First-principles data

Calculations on the initial uptake of (1-ethyl-1,4-cyclohexadiene)(ethylbenzene)ruthenium after the inhibitor pyridine (100 Pa; a full layer wherever it stays) on clean TiN(100) vs. amorphous Si3N4 (4.3 NH2/nm², 4.3 NH/nm²) (under 10 Pa of precursor) with transition-state theory on r2SCAN+rVV10 (no better than guessing on published processes) (remark: this method missed its lab check on sticking probabilities; first steps on ideal surfaces, not a film's selectivity; one patch of a glass that a learned potential made; the limits are for a further step that takes 1 s or no time; the slab has a lower form; this approach missed its lab check on selectivity; uptake on Si3N4 is rough; uptake on TiN(100) may be too low) yield a lower limit of log10 of the uptake rate on TiN(100) over that on Si3N4 at 150 °C of -56.0 and a log10(r_TiN(100)/r_Si3N4) upper bound (150 °C) of -53.7.